DFT results

PBEsol on HSE06 geometries run on monoclinic HfO2, carbon–strontium complex (C_O–Sr_Hf), charge -1, spin 1/2, on the O site with 3 Hf at a mean 2.08 Å, about C1 symmetry, nucleus: Sr with 6 O at 2.27 to 2.48 Å, part of the defect, 2.86 Å from the atom with the most spin (remark: the isotropic part lacks core polarization) finished: isotropic ⁸⁷Sr hyperfine coupling a = 1.41 MHz, axial ⁸⁷Sr hyperfine coupling b (A∥ = a + 2b) = -0.26 MHz